First-principles data

DFT-PBEsol run on diffusion of the pair of substitutional Cl and a vacancy on Si sites along the (211) twin boundary in C11b MoSi2 (remark: not checked against measurements) finished: migration barrier Em, [1-20] direction = 2.23 eV, migration barrier Em, [21-5] direction = 2.23 eV, lowest-direction migration energy relative to bulk = 0.83 eV
optB86b-vdW on r2SCAN geometries run on iridium oxide (IrO2) (P42/mnm), migration of the osmium interstitial (remark: not checked against measurements; a structure wasn't relaxed in its final electronic state) finished: activation energy for migration in the [001] direction = 0.50 eV, migration barrier in all three dimensions = 1.62 eV, transition-state solution energy of Os, highest saddle, vs. elemental bulk Os = 6.09 eV, E_int − E_min, with E_int for the true interstitial and E_min for the lowest-energy form, on a host site = 0.46 eV, migration barrier for purely interstitial diffusion, without occupying a host lattice site = 0.05 eV
DFT-PBEsol run on diffusion of the interstitial C along the coincidence interface of Al-terminated θ-CuAl2(001) with O-terminated α-quartz SiO2(0001), domain-matched at 3:5 surface unit cells, 15° twist, SiO2 carrying strains of 3.5% and -0.4% (remark: the same calculation in r2SCAN missed its lab check; an idealized interface; some host atoms leave their sites in the lowest form) finished: migration barrier Em, [010] direction = 1.49 eV, migration barrier Em, [-100] direction = 1.49 eV, lowest-direction migration energy relative to bulk = 0.77 eV, migration barrier in the easiest direction minus the bulk's, plus the segregation energy = -0.14 eV
optB86b-vdW on r2SCAN geometries run on iridium monosilicide (IrSi) (Pnma), vacancy-mediated nickel diffusion, substitutional on the Si site, paired with a Si vacancy, b < a < c setting (remark: not checked against measurements; an upper bound; activation energies built on it missed their lab check) finished: activation energy for migration in the [010] direction = 0.54 eV, upper limit on the migration energy for diffusion in all three dimensions = 1.59 eV, E_saddle,max (solute hops) − E_min (solute–vacancy pair) = 0.34 eV
PBEsol on r2SCAN geometries run on AlIr (Pm-3m), vacancy-mediated scandium diffusion, occupying the Ir lattice site, associated with a missing Ir atom (remark: not checked against measurements; an upper bound; activation energies built on it missed their lab check) finished: migration barrier in all three dimensions = 4.87 eV, E_saddle,max (solute hops) − E_min (solute–vacancy pair) = 1.79 eV
DFT (r2SCAN) run on TaTiN2 (I41/amd), migration of the chromium interstitial, alloy with ordered site occupancies (remark: not checked against measurements) finished: activation energy for migration in the [100] direction = 0.98 eV, migration barrier in all three dimensions = 1.03 eV, transition-state solution energy of Cr, highest saddle, vs. elemental bulk Cr = 7.11 eV
DFT (r2SCAN) run on boundary diffusion of the substitutional-Co/Al-site-vacancy pair along the Σ3 (111) symmetric tilt boundary with [1-10] tilt axis in CsCl-type RhAl (remark: not checked against measurements) finished: migration barrier Em, [1-10] direction = 2.21 eV, migration barrier Em, [11-2] direction = 2.21 eV, lowest-direction migration energy relative to bulk = -0.39 eV, migration barrier in the easiest direction minus the bulk's, plus the segregation energy = -1.26 eV
DFT (r2SCAN) run on diffusion of the pair of substitutional Mn and a vacancy on Si sites along the coincidence interface of tetragonal MoSi2(110) with Ti-terminated TiN(111), domain-matched at 4:9 surface unit cells, 0.1° twist, TiN carrying strains of 0.9% and 0.6% (remark: this method missed its lab check; an idealized interface) finished: migration barrier Em, [-111] direction = 1.85 eV, Em (in-plane, ⊥ [-111]) = 1.85 eV, lowest-direction migration energy relative to bulk = 1.08 eV, migration barrier in the easiest direction minus the bulk's, plus the segregation energy = -0.14 eV
PBEsol on r2SCAN geometries run on Al3Ru2 (I4/mmm), vacancy-mediated nickel diffusion, occupying the Ru lattice site, associated with a missing Ru atom (remark: not checked against measurements; an upper bound; activation energies built on it missed their lab check) finished: in-plane migration barrier, (001) plane = 3.29 eV, upper limit on the migration energy for diffusion in all three dimensions = 6.07 eV, E_saddle,max (solute hops) − E_min (solute–vacancy pair) = 2.62 eV
PBEsol on r2SCAN geometries run on rhodium silicide (RhSi) (Pnma), vacancy-mediated antimony diffusion, substitutional on the Si site, paired with a Si vacancy, b < a < c setting (remark: not checked against measurements; activation energies built on it missed their lab check) finished: activation energy for migration in the [010] direction = 1.51 eV, upper limit on the migration energy for diffusion in all three dimensions = 2.97 eV, E_saddle,max (solute hops) − E_min (solute–vacancy pair) = 1.51 eV
DFT-PBEsol run on diffusion of the pair of substitutional S and a vacancy on Si sites along the Σ5 (310)[001] symmetric tilt grain boundary in fluorite NiSi2 (remark: not checked against measurements; a lower path may exist) finished: migration barrier Em, [001] direction = 1.56 eV, migration barrier Em, [1-30] direction = 1.99 eV, lowest-direction migration energy relative to bulk = 0.16 eV, migration barrier in the easiest direction minus the bulk's, plus the segregation energy = -0.78 eV
PBEsol on r2SCAN geometries run on Nb4N3 (I4/mmm), vacancy-mediated scandium diffusion, occupying the Nb lattice site, associated with a missing Nb atom (remark: not checked against measurements; activation energies built on it missed their lab check) finished: in-plane migration barrier, (001) plane = 3.77 eV, upper limit on the migration energy for diffusion in all three dimensions = 4.61 eV, E_saddle,max (solute hops) − E_min (solute–vacancy pair) = 3.77 eV
PBEsol on r2SCAN geometries run on hafnium carbide (HfC) (Fm-3m), vacancy-mediated aluminum diffusion, occupying the Hf lattice site, associated with a missing Hf atom (remark: not checked against measurements; a lower path may be missing; activation energies built on it missed their lab check) finished: migration barrier in all three dimensions = 5.02 eV, E_saddle,max (solute hops) − E_min (solute–vacancy pair) = 3.49 eV
RPBE run on diffusion of the Ti self-interstitial along the coincidence interface of C54 TiSi2(001) with Si-terminated 3C-SiC(111), lattice-matched with 3:7 surface cells at a relative rotation of 10.7°, SiC lattice strained 1.6% and 1%, lattice parameters ordered a < b < c (remark: the same calculation in r2SCAN missed its lab check; an idealized interface) finished: migration barrier Em, [110] direction = 2.27 eV, Em (in-plane, ⊥ [110]) = 2.27 eV
optB86b-vdW on r2SCAN geometries run on Ta4N3 (I4/mmm), migration of the rhenium interstitial, vacancy-ordered B1 superstructure (remark: not checked against measurements) finished: migration barrier in all three dimensions = 2.76 eV, transition-state solution energy of Re, highest saddle, vs. elemental bulk Re = 10.75 eV
optB86b-vdW on r2SCAN geometries run on Ti (P63/mmc), La migration by the vacancy mechanism, on Ti's site, paired with a vacancy of Ti (remark: not checked against measurements) finished: in-plane migration barrier, (001) plane = 1.19 eV, upper limit on the migration energy for diffusion in all three dimensions = 1.25 eV, E_saddle,max (solute hops) − E_min (solute–vacancy pair) = 1.19 eV, solute–vacancy binding enthalpy at 0 K (positive when the pair is bound) = 1.11 eV
optB86b-vdW on r2SCAN geometries run on tantalum nitride (TaN) (P-6m2), migration of the copper interstitial (remark: not checked against measurements; a lower path may be missing) finished: in-plane migration barrier, (001) plane = 3.86 eV, upper limit on the migration energy for diffusion in all three dimensions = 4.97 eV
RPBE on r2SCAN geometries run on ZrN (Fm-3m), Be migration by the vacancy mechanism, on Zr's site, paired with a vacancy of Zr (remark: not checked against measurements; activation energies built on it missed their lab check) finished: migration barrier in all three dimensions = 2.97 eV, E_saddle,max (solute hops) − E_min (solute–vacancy pair) = 0.75 eV
PBEsol on r2SCAN geometries run on trinickel silicide (Ni3Si) (Pm-3m), migration of the osmium interstitial (remark: not checked against measurements; a lower path may be missing) finished: in-plane migration barrier, (010) plane = 1.25 eV, migration barrier in all three dimensions = 1.47 eV, transition-state solution energy of Os, highest saddle, vs. elemental bulk Os = 6.16 eV
RPBE on r2SCAN geometries run on niobium nitride (NbN) (P-6m2), vacancy-mediated manganese diffusion, occupying the Nb lattice site, associated with a missing Nb atom (remark: not checked against measurements; activation energies built on it missed their lab check) finished: in-plane migration barrier, (001) plane = 2.46 eV, upper limit on the migration energy for diffusion in all three dimensions = 3.16 eV, E_saddle,max (solute hops) − E_min (solute–vacancy pair) = 1.47 eV
DFT (r2SCAN) run on tantalum carbide (TaC) (Fm-3m), migration of the magnesium interstitial (remark: not checked against measurements) finished: migration barrier in all three dimensions = 1.68 eV, transition-state solution energy of Mg, highest saddle, vs. elemental bulk Mg = 11.41 eV
DFT (r2SCAN) run on alpha-quartz germanium dioxide, migration of the nickel interstitial, path: the lowest for long-range travel along one line, charge +2 (remark: not checked against measurements) finished: diffusion energy barrier = 0.14 eV
PBEsol on r2SCAN geometries run on zirconium diboride (ZrB2) (P6/mmm), migration of the platinum interstitial (remark: not checked against measurements; a lower path may be missing) finished: in-plane migration barrier, (001) plane = 4.30 eV, upper limit on the migration energy for diffusion in all three dimensions = 4.34 eV, migration barrier for purely interstitial diffusion, without occupying a host lattice site = 0.45 eV
DFT (r2SCAN) run on zinc blende gallium phosphide, migration of the antimony interstitial, path: the lowest for long-range travel, charge -1 (remark: not checked against measurements) finished: diffusion energy barrier = 1.79 eV
DFT-PBEsol run on diffusion of the pair of substitutional As and a vacancy on Si sites along the coherent interface of C54 TiSi2(001) with O-terminated α-quartz SiO2(0001), lattice-matched with 1:1 surface cells at a relative rotation of 0.1°, SiO2 lattice strained -2.9% and -3.4%, lattice parameters ordered a < b < c (remark: the same calculation in r2SCAN missed its lab check; an idealized interface) finished: migration barrier Em, [110] direction = 1.68 eV, Em (in-plane, ⊥ [110]) = 1.68 eV, lowest-direction migration energy relative to bulk = 0.91 eV, migration barrier in the easiest direction minus the bulk's, plus the segregation energy = -1.66 eV
PBEsol on r2SCAN geometries run on titanium disilicide (TiSi2) (Cmcm), migration of the nickel interstitial, setting with a shortest and b longest (remark: not checked against measurements) finished: in-plane migration barrier, (010) plane = 3.28 eV, upper limit on the migration energy for diffusion in all three dimensions = 3.68 eV, transition-state solution energy of Ni, highest saddle, vs. elemental bulk Ni = 3.30 eV
DFT (r2SCAN) run on theta-alumina, migration of the molybdenum interstitial, path: the lowest for long-range travel along one line, charge +2 (remark: not checked against measurements) finished: diffusion energy barrier = 0.84 eV
DFT (r2SCAN) run on CaF2 (Fm-3m), In migration by the vacancy mechanism, path: the lowest for long-range travel, on Ca's site, paired with a vacancy of Ca, charge -1 (remark: not checked against measurements) finished: diffusion energy barrier = 2.48 eV, activation volume for migration (positive when the barrier increases with pressure) = 18.0 Å3, lowest slope of migration energy vs. tensile biaxial strain in the (001) plane among hop orientations = -193 meV/%, maximum ∂Em/∂ε_biax over orientations, (001) plane, tensile strain positive = -75 meV/%, smallest signed change in migration barrier per unit tensile strain over all orientations, uniaxial stress along [110] = -77 meV/%, maximum strain derivative of the migration barrier over orientations, uniaxial stress along [110] (tensile strain positive) = 37 meV/%
RPBE on r2SCAN geometries run on zirconium (Zr) (P63/mmc), vacancy-mediated lanthanum diffusion, occupying the Zr lattice site, associated with a missing Zr atom (remark: not checked against measurements) finished: migration barrier in all three dimensions = 0.83 eV, E_saddle,max (solute hops) − E_min (solute–vacancy pair) = 0.83 eV, solute–vacancy binding enthalpy at 0 K (positive when the pair is bound) = 0.41 eV
DFT (r2SCAN) run on cubic scandium oxide (Ia-3), vacancy-mediated indium diffusion on the scandium sublattice, path: the lowest for long-range travel, charge -3 (remark: not checked against measurements) finished: diffusion energy barrier = 2.43 eV
DFT (r2SCAN) run on 3C-SiC (F-43m), Sb migration by the vacancy mechanism, path: the lowest for long-range travel, on Si's site, paired with a vacancy of Si, charge 0 (remark: not checked against measurements) finished: diffusion energy barrier = 4.57 eV, activation volume for migration (positive when the barrier increases with pressure) = 11.4 Å3, lowest slope of migration energy vs. tensile biaxial strain in the (001) plane among hop orientations = -325 meV/%, maximum ∂Em/∂ε_biax over orientations, (001) plane, tensile strain positive = -34 meV/%, smallest signed change in migration barrier per unit tensile strain over all orientations, uniaxial stress along [110] = -176 meV/%, maximum strain derivative of the migration barrier over orientations, uniaxial stress along [110] (tensile strain positive) = 52 meV/%
DFT (r2SCAN) run on dimolybdenum carbide (Mo2C) (Pbcn), migration of the indium interstitial, setting with a shortest and b longest (remark: not checked against measurements) finished: activation energy for migration in the [001] direction = 0.68 eV, migration barrier in all three dimensions = 1.75 eV, transition-state solution energy of In, highest saddle, vs. elemental bulk In = 8.34 eV